Calculated properties

rev-vdW-DF2 run on acac adsorbed on Al/Rh-terminated RhAl(110), acac: acetylacetonate finished: d(O_ads–Al_surf), shortest = 1.87 Å, d(C_ads–Rh_surf), shortest = 2.20 Å, d(O_ads–Rh_surf), shortest = 2.26 Å, r_max(C–C), adsorbate-internal bonds = 1.51 Å, maximum C–O bond distance in the adsorbate = 1.36 Å